{"formula": "cleavage of the Ge–O bond by aqueous HF2⁻ in the Ge(OH)-OGeOH cluster model of GeO", "case": "3 additional explicit water molecules, 1 M etchant, associative mechanism", "xc": "ωB97M-V/SMD//B3LYP-D4", "remark": "this method missed its lab check; the change with temperature is unreliable", "effective activation Gibbs energy at 80 °C (maximum rise above the lowest preceding minimum, reactants and off-path minima included) [kJ/mol]": 55.8, "log10(k_Eyring/s⁻¹) per bond at 80 °C with 1 mol/L etchant": 4.6}
{"formula": "clean Ru(0001) surface", "case": "band of the bend of SiH bonded to three Ru (2 modes per cell) at the reacting site after the step SiH3* → SiH2* + H* (earlier: SiH4 dissociates at its bond to H), slab model with a cell area of 1.0 nm²", "xc": "PBEsol", "remark": "such values missed their lab check in r2SCAN+rVV10; other bonds also changed, which the equation doesn't show; the product may have lower forms", "ω_harm (intensity-weighted mean) [cm^-1]": 482}
{"formula": "HfO2 (polar orthorhombic Pca2₁) doped with Ho on 6.25% of the cation sublattice and charge-balanced by vacancies on 1.56% of O sites", "case": "zero stress, single Hf30Ho2O63 SQS, single domain, axis 1 ∥ long axis, axis 3 ∥ P (fluorite reference)", "xc": "r2SCAN", "remark": "not checked against measurements", "e33 [C m⁻²]": -1.22, "e31 [C m⁻²]": -1.61, "e32 [C m⁻²]": -1.40, "e15 [C m⁻²]": -0.25, "e24 [C m⁻²]": 0.59}
{"formula": "dissociation of adsorbed Si2H6 into adsorbed SiH3SiH2 and H on PF3-precovered Ni/Si-terminated NiSi(111) (2.6 PF3/nm²)", "case": "periodic surface cell of 1.16 square nanometres", "xc": "optB88-vdW//rev-vdW-DF2", "remark": "the same calculation in rev-vdW-DF2 missed its lab check on clean surfaces' barriers; the layer rearranges into a higher form than its reference, and a lower one may exist; it binds differently on the clean surface; the clean surface's value is doubtful", "change in apparent activation energy relative to the clean surface, both measured from the gas phase [eV]": 0.44}
{"formula": "As2Se3", "sg": "C2/m", "case": "interstitial Au atom", "xc": "DD-RSH-CAM", "remark": "a lower state may be missing; spin-orbit coupling matters here, and is left out; less sure for a partly filled d or f shell; this method missed its lab check", "(1-/1+) CTL above the VBM [eV]": 0.66, "(1-/1+) CTL below the CBM [eV]": 0.28}
{"formula": "aqueous oxidation of the Si-H bond of SiH2(NH2)-H (a cluster model of hydrogen-rich nitride or polysilazane) by peracetic acid", "case": "3 extra explicit H2O, [etchant] = 1 M, multistep oxidation pathway", "xc": "DLPNO-CCSD(T)/CBS//B3LYP-D4 plus ωB97M-V/SMD solvation", "remark": "this method missed its lab check; no saddle was found, so a constrained structure stands in for it", "free energy of the Si–O bond-forming transition state TS1 relative to the isolated reactants at 25 °C [kJ/mol]": 41.7}
{"formula": "Ir", "sg": "Fm-3m", "case": "self-supporting film (orientation (100), thickness 5.01 nm), 26-monolayer film, J ∥ [011], 300 K", "xc": "PBEsol + non-self-consistent spin-orbit coupling on rescaled r²SCAN geometries", "remark": "not checked against measurements", "width-normalized ballistic conductance at ΔE_F = -0.2 eV [G₀/nm]": 96.2, "width-normalized ballistic conductance at ΔE_F = -0.1 eV [G₀/nm]": 96.5, "width-normalized ballistic conductance at ΔE_F = +0.1 eV [G₀/nm]": 99.1, "width-normalized ballistic conductance at ΔE_F = +0.2 eV [G₀/nm]": 99.4}
{"formula": "beta-Si3N4", "sg": "P6_3/m", "case": "Tc dopant on a Si site, charge 0, spin 1/2, about Cs symmetry, nucleus: N with 2 Si at 1.70 to 1.71 Å and 1 Tc at 1.90 Å, 1.9 Å from the atom with the most spin, mean of 2 alike", "xc": "HSE06", "net p-electron spin within the atom's projector augmented-wave sphere [electrons]": 0.051}
{"formula": "the reaction Si3H8* + Br* → SiH3SiH2SiH2* + HBr* on Si/Ti-terminated C54-TiSi2(131) (axes a < b < c)", "xc": "r²SCAN+rVV10//rev-vdW-DF2", "remark": "not checked against measurements; a bond is so stretched that an adsorbate may be little more than its pieces", "ΔE_rxn (species adsorbed separately) [eV]": 1.19}
{"formula": "bare Rh(111) surface", "case": "ordered monolayer of the phosphonic acid C18H39O3P (R-PO(OH)2 → RPO3* + H2, R = octadecyl), packing density 4.6 molecules/nm², 2 per supercell", "xc": "r²SCAN+rVV10 on rev-vdW-DF2 geometries", "remark": "this kind of calculation missed its lab check; such changes were mostly too negative", "work function change upon coating [eV]": -0.92}
{"formula": "gaseous InCl(NEt2)", "case": "name: chloro(diethylamido)indium", "xc": "G0W0@ωB97X-D3(BJ)//ωB97X-D3(BJ)", "remark": "not checked against measurements", "BE of occupied level 1 (levels counted from the highest, degeneracies grouped) [eV]": 8.5, "BE of occupied level 2 (levels counted from the highest, degeneracies grouped) [eV]": 9.7, "BE of occupied level 3 (levels counted from the highest, degeneracies grouped) [eV]": 9.9, "BE of occupied level 4 (levels counted from the highest, degeneracies grouped) [eV]": 10.1, "BE of occupied level 5 (levels counted from the highest, degeneracies grouped) [eV]": 10.5, "BE of occupied level 6 (levels counted from the highest, degeneracies grouped) [eV]": 11.0}
{"formula": "SiH2I2* → SiHI2* + H* step on Co/Si-terminated CoSi(100) carrying 1.3 preadsorbed N,N'-diisopropylacetamidinate (iPr-amd) ligands per nm²", "case": "1.56 nm² cell, iPr-amd: N,N'-diisopropylacetamidinate", "xc": "RPBE//rev-vdW-DF2", "remark": "not checked against measurements; a bond is so stretched that an adsorbate may be little more than its pieces", "ΔE_rxn (species adsorbed separately) [eV]": -0.37}